According to r2SCAN+rVV10, germanium incorporated on the vanadium sublattice in magnesium cobalt vanadium oxide MgCo2V2O8 (C2/m, monoclinic) (substitution level 1/4) (remark: doubtful: it includes the strain energy of another functional's geometry) has a substitution energy of 3.48 eV.
At the HSE06 level, Ca4Ag3PdZn2 intermetallic (C2, monoclinic) shows a density of states within about 0.4 eV of the Fermi energy of 0.444 states/eV per atom and an E_mix (ref. Ca2Pd2Zn and Ca2Ag2Zn, both Immm) of 7.639 meV atom⁻¹.
At the r2SCAN level, a neutral Ag vacancy (site 3 of 4) in Ag5In2Sn (Pmmm) (32-atom cell) (remark: doubtful: the k-mesh, or the interpolation on it, may be too coarse) shows a density of states within about 0.4 eV of the Fermi energy of 0.317 states/eV per atom.
At the PBEsol level, the vanadium iridium carbide V2IrC (R3m, rhombohedral) shows an elastic Debye temperature θD of 547.6 K.
At the optPBE-vdW level, the barium gallium antimonide Ba6GaSb2 (P31m, trigonal) shows a density of states within about 0.4 eV of the Fermi energy of 1.029 states/eV per atom.
According to PBEsol, the (100) surface of Ba2In intermetallic (Pnma, orthorhombic) (11.7-Å-thick slab) has an electron work function of 2.22 eV.
At the HSE06 level, the (10-10) surface of magnesium cadmium zinc selenide MgCdZnSe3 (P63mc, hexagonal) (3.6-Å-thick slab) shows a surface energy σ of 0.27 J/m².
At the rVV10 level, selenium incorporated on the sulfur sublattice (4-fold site) in BiSbOS2 (Cmme, orthorhombic) (substitution level 1/12) shows a substitution energy of 0.31 eV.
According to r2SCAN, nitrogen incorporated on the oxygen sublattice in Hf2Zr2C3O (R-3m, rhombohedral) (substitution level 1/4) has a unit-cell edge length a of 3.294 Å, a cell length c of 32.13 Å, an average distance from the dopant site to its 6 nearest neighbors of 2.351 Å and a relative change in volume per atom of -0.087 %.
At the PBEsol+DMFT level, a neutral selenium interstitial in vanadium aluminum selenide V4AlSe8 (F-43m, cubic) (cell size N_atoms = 26) shows a largest screened d-shell local moment in the paramagnetic phase of 1.662 μ_B and a largest instantaneous d-shell magnetic moment of 2.334 μ_B.
According to HSE06, a neutral niobium interstitial in monoclinic FeNbO4 (P2/c, monoclinic) (cell size N_atoms = 24) (remark: doubtful) has a calculated maximum gap around the Fermi energy of 1.263 eV, a calculated energy gap between occupied and unoccupied states of 1.263 eV and a highest spin moment of any atom of 3.715 μ_B. Measurements on undoped FeNbO4 (monoclinic, P2/c) find an optical gap of 2.04 eV (powder, diffuse reflectance).
At the optB86b-vdW level, the strontium copper platinum germanide SrCuPtGe2 (I-4m2, tetragonal) shows a calculated E_gap of 0.00 eV.
At the GFN1-xTB (tight binding) level, nitrogen incorporated on the oxygen sublattice (site 1 of 3) in gamma-Ti3O5 (substitution level 1/20) shows a density of states within about 0.4 eV of the Fermi energy of 1.308 states/eV per atom.
According to rev-vdW-DF2, Co2Ge (P4/nmm) has a magnetic moment of 0.63 μB per atom.
At the LDA level, the rock-salt NpSe (110) surface (6.0-Å-thick slab) shows a magnetic moment of 2.20 μB per atom.
At the HSE06+D3(BJ) level, the molybdenum telluride MoTe2 (P21/m, monoclinic) shows a density of states within about 0.4 eV of the Fermi energy of 0.181 states/eV per atom.
At the HSE06 level, the (010) surface of strontium lanthanum copper telluride SrLaCuTe3 (P21/m, monoclinic) (4.4-Å-thick slab) shows a surface energy σ of 0.39 J/m².
According to BEEF-vdW, the neutral iron vacancy (8-fold site) in VFe4Al3 intermetallic (P4/mmm, tetragonal) (cell size N_atoms = 32) (remark: doubtful) has a cell spin magnetic moment of 4.505 μ_B.
According to PBEsol, sodium incorporated on the rhodium sublattice in B2 RhIn (substitution level 1/16) has a density of states within about 0.4 eV of the Fermi energy of 0.473 states/eV per atom.
At the r2SCAN level, phosphorus incorporated on the selenium sublattice in a sheet of HfPtS3Se (P doping level: 25%) (remark: doubtful) shows an E_vac − E_CBM of 5.49 eV.
At the r2SCAN+SOC level, the (010) surface of Sr2CaIr intermetallic (Pnma, orthorhombic) (9.7-Å-thick slab) (remark: doubtful: the k-mesh, or the interpolation on it, may be too coarse) shows an electron work function of 2.58 eV.
According to PBEsol, the neutral gallium vacancy in titanium gallium nitride Ti3GaN2 (P63/mmc, hexagonal) (cell size N_atoms = 48) has a density of states within about 0.4 eV of the Fermi energy of 0.549 states/eV per atom.
At the PBEsol level, the scandium molybdenum nitride Sc5MoN6 (C2/m, monoclinic) shows a bulk modulus of 238 GPa.
According to PBEsol, the (100) surface of Tb2Pd2In intermetallic (P4/mbm, tetragonal) (3.8-Å-thick slab) has a magnetic moment of 2.33 μB per atom.